Simulation summary

- m-HfO$_{2}$, La$_{Hf}$–Li$_{i}$ pair, net charge 0 e: r2SCAN meta-GGA (remark: such values missed their lab check) initial-state O 1s binding-energy shift from the perfect crystal (one atom 4.3 Å from the defect's centre, the lower in value of 2 sorts there) -0.28 eV, initial-state O 1s binding-energy shift from the perfect crystal (one atom 4.3 Å from the defect's centre, the higher in value of 2 sorts there) 0.04 eV, initial-state O 1s binding-energy shift from the perfect crystal (one atom 4.7 Å from the defect's centre) 0.23 eV
- α-Al$_{2}$O$_{3}$ (R$\bar{3}$c), C$_{O}$–Zr$_{Al}$ pair, net charge +1 e: r2SCAN meta-GGA (remark: such values missed their lab check) initial-state O 1s binding-energy shift from the perfect crystal (one atom 3.1 Å from the defect's centre) 0.48 eV, initial-state O 1s binding-energy shift from the perfect crystal (one atom 3.2 Å from the defect's centre) 0.20 eV, initial-state O 1s binding-energy shift from the perfect crystal (one atom 3.5 Å from the defect's centre) 0.24 eV, initial-state O 1s binding-energy shift from the perfect crystal (one atom 3.7 Å from the defect's centre, the lower in value of 2 sorts there) 0.08 eV, initial-state O 1s binding-energy shift from the perfect crystal (one atom 3.7 Å from the defect's centre, the higher in value of 2 sorts there) 0.54 eV, initial-state O 1s binding-energy shift from the perfect crystal (one atom 4.3 Å from the defect's centre) 0.58 eV